Simulation summary

Formula; Symmetry; Case; Theory; Remark; Result
HfTiSi2O8; Imm2; -; DFT (PBEsol); -; volume 9.7 Å³/atom
CaMg14Hf; P4/mmm; neutral Mg vacancy (V_Mg) (site 4 of 5), simulation box of 32 atoms; r2SCAN meta-GGA; -; "mean outward shift of the defect site's first shell of neighbours -0.004 Å; largest shift of a host atom 0.198 Å"
Sc3RhZn8; Cm; neutral Sc vacancy (V_Sc) (next to 3 Rh, 1 Sc and 12 Zn), 36-atom cell, μ_i = μ_i(pure element); DFT-LDA; doubtful: it includes the strain energy of another functional's geometry; defect formation energy 4.24 eV
Hf2VPtSe6Te2; Pm; -; r2SCAN+D3(BJ); -; "density 7.491 g/cm³; mean distance to the nearest neighbour 2.574 Å; lattice constant a 6.269 Å; lattice constant b 3.761 Å; lattice constant c 12.52 Å; β of the conventional cell 90.60 °"